ZrNb<sub>2</sub>AlC<sub>2</sub> (P6<sub>3</sub>/mmc, hexagonal)
functional: PET-OMAD-S (machine-learned potential)
volume: 13.9 Å³ per atom

Ga<sub>2</sub>NP (R3m, rhombohedral), external pressure of 8 GPa
functional: HSE
density of states within about 0.2 eV of the Fermi level: 0.025 states/eV per atom

ordered SnS<sub>0.4</sub>Se<sub>0.2</sub>Te<sub>0.4</sub> (R-3m, rhombohedral), -0.8% isotropic strain within the (0001) plane
functional: PET-OMAD-S (machine-learned potential)
volume: 26.8 Å³ per atom

TiNiSi-type TiPtGe
functional: r²SCAN
formation energy: -0.86 eV per atom